Simulation summary

(111)-oriented Rh2Si surface (#62), outer planes as cut: Rh/Rh/Si/Si at depths of 0.0/0.2/0.3/0.5 Å, axes: 5.5 × 3.9 × 7.4 Å / RPBE//rev-vdW-DF2 (remark: not checked against measurements) / work function Φ 4.6 eV
polar Pca2₁ ZrO2 with cation-site fractions of 3.12% Sr and 3.12% Mo, zero stress, single Zr30SrMoO64 SQS, single domain, axis 1 ∥ long axis, axis 3 ∥ P (fluorite reference) / r2SCAN+rVV10 (remark: not checked against measurements) / elastic constant C11 318 GPa / elastic constant C22 363 GPa / elastic constant C33 348 GPa / elastic constant C23 118 GPa / elastic constant C13 91 GPa / elastic constant C12 122 GPa